Computed values

1. NaScRhH6 (F-43m): r2SCAN meta-GGA logarithmic moment ω_log of the Eliashberg spectral function at the r2SCAN level 36.5 meV, λL (clean limit, r2SCAN) 86 nm, intrinsic coherence length ξ0 from r²SCAN 236 nm, superconducting gap variation over the Fermi surface (r2SCAN) 38 %, r2SCAN-calculated λ × mean-squared phonon energy 2772 meV²
2. tetragonal La₂AcIn intermetallic (P4/mmm): r2SCAN meta-GGA logarithmic moment ω_log of the Eliashberg spectral function at the r2SCAN level 6.2 meV, λL (clean limit, r2SCAN) 93 nm, intrinsic coherence length ξ0 from r²SCAN 7 nm, superconducting gap variation over the Fermi surface (r2SCAN) 19 %, r2SCAN-calculated λ × mean-squared phonon energy 116 meV²
3. Ag3O (P-31m): r2SCAN meta-GGA logarithmic moment ω_log of the Eliashberg spectral function at the r2SCAN level 16.0 meV, r2SCAN-calculated λ × mean-squared phonon energy 88 meV²
4. hexagonal lanthanum silicide LaSi₂ (P6/mmm): r2SCAN meta-GGA logarithmic moment ω_log of the Eliashberg spectral function at the r2SCAN level 16.0 meV, λL (clean limit, r2SCAN) 46 nm, intrinsic coherence length ξ0 from r²SCAN 31 nm, superconducting gap variation over the Fermi surface (r2SCAN) 17 %, r2SCAN-calculated λ × mean-squared phonon energy 621 meV²
5. SrRhH3 (Pm-3m): r2SCAN meta-GGA logarithmic moment ω_log of the Eliashberg spectral function at the r2SCAN level 76.5 meV, r2SCAN-calculated λ × mean-squared phonon energy 2178 meV²
6. tetragonal actinium ruthenium indium boride AcRu₂In₂B (P4/mmm): r2SCAN meta-GGA logarithmic moment ω_log of the Eliashberg spectral function at the r2SCAN level 13.1 meV, λ⟨ω²⟩ 67 meV²
7. CaRu2Si2 (I4/mmm): r2SCAN meta-GGA logarithmic moment ω_log of the Eliashberg spectral function at the r2SCAN level 22.2 meV, r2SCAN-calculated λ × mean-squared phonon energy 134 meV²
8. rhombohedral Sr₅Al₅Si₃H₂ (R3m): r2SCAN meta-GGA logarithmic moment ω_log of the Eliashberg spectral function at the r2SCAN level 15.8 meV, λL (clean limit, r2SCAN) 87 nm, intrinsic coherence length ξ0 from r²SCAN 393 nm, superconducting gap variation over the Fermi surface (r2SCAN) 127 %, r2SCAN-calculated λ × mean-squared phonon energy 280 meV²
9. tetragonal BaPdSn₃ intermetallic (I4mm): r2SCAN meta-GGA logarithmic moment ω_log of the Eliashberg spectral function at the r2SCAN level 10.3 meV, r2SCAN-calculated λ × mean-squared phonon energy 53 meV²
10. tetragonal CuPH (P4/nmm): r2SCAN meta-GGA logarithmic moment ω_log of the Eliashberg spectral function at the r2SCAN level 19.9 meV, λL (clean limit, r2SCAN) 47 nm, intrinsic coherence length ξ0 from r²SCAN 5468 nm, r2SCAN-calculated λ × mean-squared phonon energy 435 meV²
11. Hf3NbTc2Ge3 (Amm2): r2SCAN meta-GGA logarithmic moment ω_log of the Eliashberg spectral function at the r2SCAN level 13.6 meV, λL (clean limit, r2SCAN) 94 nm, intrinsic coherence length ξ0 from r²SCAN 44 nm, superconducting gap variation over the Fermi surface (r2SCAN) 61 %, r2SCAN-calculated λ × mean-squared phonon energy 198 meV²
12. tetragonal strontium platinum phosphide SrPt₃P (P4mm): r2SCAN meta-GGA logarithmic moment ω_log of the Eliashberg spectral function at the r2SCAN level 8.2 meV, λL (clean limit, r2SCAN) 61 nm, intrinsic coherence length ξ0 from r²SCAN 37 nm, superconducting gap variation over the Fermi surface (r2SCAN) 90 %, r2SCAN-calculated λ × mean-squared phonon energy 237 meV²
13. ZrP (Fm-3m): r2SCAN meta-GGA logarithmic moment ω_log of the Eliashberg spectral function at the r2SCAN level 16.6 meV, λL (clean limit, r2SCAN) 39 nm, intrinsic coherence length ξ0 from r²SCAN 108 nm, superconducting gap variation over the Fermi surface (r2SCAN) 62 %, r2SCAN-calculated λ × mean-squared phonon energy 333 meV²
14. Ca2RhH6 (Fm-3m): r2SCAN meta-GGA logarithmic moment ω_log of the Eliashberg spectral function at the r2SCAN level 60.5 meV, r2SCAN-calculated λ × mean-squared phonon energy 3105 meV², thermodynamic critical field μ₀H_c(T = 0 K) 0 mT
15. tetragonal Sc₃BN (I4mm): r2SCAN meta-GGA logarithmic moment ω_log of the Eliashberg spectral function at the r2SCAN level 23.8 meV, λL (clean limit, r2SCAN) 76 nm, intrinsic coherence length ξ0 from r²SCAN 41 nm, superconducting gap variation over the Fermi surface (r2SCAN) 129 %, r2SCAN-calculated λ × mean-squared phonon energy 837 meV²
16. Sc3Zr2S4 (P-3m1): r2SCAN meta-GGA logarithmic moment ω_log of the Eliashberg spectral function at the r2SCAN level 17.6 meV, λL (clean limit, r2SCAN) 58 nm, intrinsic coherence length ξ0 from r²SCAN 96 nm, superconducting gap variation over the Fermi surface (r2SCAN) 78 %, r2SCAN-calculated λ × mean-squared phonon energy 295 meV²